At the r2SCAN level, Nb$_{2}$Os in P$\bar{3}$m1 shows a density of 12.63 g/cm³, a mean distance to the nearest neighbour of 2.764 Å, a lattice constant a of 4.537 Å, a lattice constant c of 5.548 Å and a mean distance from the Os site to its 8 nearest neighbours of 2.776 Å.
At the PBEsol level, SnPbC$_{3}$Si$_{3}$ in Pm shows a density of 6.000 g/cm³, a mean distance to the nearest neighbour of 2.032 Å, a lattice constant a of 4.663 Å, a lattice constant b of 3.199 Å, a lattice constant c of 8.341 Å and a β of the conventional cell of 97.05 °.
At the r²SCAN+D3(BJ) level, Ge$_{3}$S$_{5}$Se in Cm shows a density of 4.158 g/cm³, a mean distance to the nearest neighbour of 2.410 Å, a lattice constant a of 13.30 Å, a lattice constant b of 3.441 Å, a lattice constant c of 8.410 Å and a β of the conventional cell of 108.4 °.
According to r2SCAN, KInSi in P$\bar{6}$m2 has a density of 3.196 g/cm³, a mean distance to the nearest neighbour of 2.970 Å, a lattice constant a of 4.455 Å, a lattice constant c of 5.501 Å and a mean distance from the In site to its 3 nearest neighbours of 2.572 Å.